We ran HSE on near-interfacial Cl_i defect in an a-HfO₂/a-InGaZn₄O₇ stack (3.2 Å into the amorphous InGaZn4O7 from interface 2, bonded to 3 Hf + 1 In + 1 Zn at charge +3, bonded to 2 Zn at charge -1) (remark: one site in one model; the glass itself may hold the carrier; includes a wider rearrangement of the stack; involves a charge at which the stack's own anions bond to each other; not converged with the cell's size; its depth differs with its charge; this method missed its lab check) and found that its transition level above valence band of amorphous InGaZn4O7 (+3/+2) is 0.51 eV, its transition level below conduction band of amorphous InGaZn4O7 (+3/+2) is 1.96 eV, its transition level above valence band of amorphous HfO2 (+3/+2) is 0.54 eV, its transition level below conduction band of amorphous HfO2 (+3/+2) is 5.02 eV, its transition level above valence band of amorphous InGaZn4O7 (+2/+1) is 0.84 eV and its transition level below conduction band of amorphous InGaZn4O7 (+2/+1) is 1.63 eV.
When substitutional tungsten (W_Zn) with additional hydrogen near the a-Al₂O₃/a-InGaZn₄O₇ heterointerface (6.9 Å from interface 1 on the amorphous InGaZn₄O₇ side) is calculated with TASK (remark: one site in one model; the glass itself may hold the carrier; a lower state of another sort isn't counted; not checked against measurements), the transition level above valence band of amorphous InGaZn4O7 (+4/+3) is 1.64 eV.